Calculated properties

gas-phase ligand exchange Pt(CH3)3Cp + SiH3N(CH3)2 → Pt(N(CH3)2)(CH3)2Cp + SiH3CH3 by ωB97X-D3(BJ) => length of the newly formed Pt–N bond in the first product 2.03 Å, Mayer bond order of the new Pt-N bond in the first product 0.78, first product's Hirshfeld charge on platinum 0.54 e, Si–C internuclear separation for the new bond in the second-listed product 1.87 Å, second-product Mayer bond order for the newly created Si–C bond 1.10, q_Hirshfeld(Si) in product 2 0.31 e